DFT results

With HSE06 hybrid DFT, we obtain for Pd substituting for Si (PdSi) in 3C-silicon carbide (charge +2) (remark: from a small supercell, whose images affect the defect strongly) a direction-independent on-site spring constant k of palladium of 16.6 eV/Å². Calculations on a substitutional Pd dopant (PdC) in diamond (carbon) (charge -1, 3 unpaired electrons) with DFT (PBEsol) (remark: its small supercell probably lowers the symmetry; from a small supercell, whose images affect the defect strongly) yield a direction-independent on-site spring constant k of palladium of 37.8 eV/Å².